crystal	symmetry	functional	remark	formation enthalpy [eV atom⁻¹]
Pt2AuCu	P4mm, tetragonal	HSE06	doubtful: it includes the strain energy of another functional's geometry	-0.1
InVSe2	P-6m2, hexagonal	PBEsol	-	-0.6
Mg3Au2Zn	P4/mmm, tetragonal	BLYP	-	-0.5
LiMg	P-6m2, hexagonal	HSE06	doubtful: it includes the strain energy of another functional's geometry	0.0
In2BNAs2	Cm, monoclinic	PET-OMat-S (machine-learned potential)	-	0.0
Y2LuRu2In	I4/mmm, tetragonal	PET-MAD-S 1.6 (machine-learned potential)	-	-0.5
Hf2Au2CuZnAl2	P-4m2, tetragonal	HSE06	-	-0.4
Hf2N	I41/amd, tetragonal	MS2	doubtful: it includes the strain energy of another functional's geometry	-1.3
Ir3Ge	I4/mcm	LDA	-	-0.1
Fe2Ni	Cmmm, orthorhombic	vdW-DF2	-	0.0
Pd2Pt3Ag4	Fmm2	HSE06	-	0.0
Sc3NiAu2	P4/mmm, tetragonal	optB88-vdW	-	-0.8